## Ca3Al2O6 (I4/mmm), P substituting for O (next to 1 Al), 1 in 30
PBEsol results
total spin magnetic moment of the cell: 1 Bohr magnetons
largest on-site spin moment: 0.372 Bohr magnetons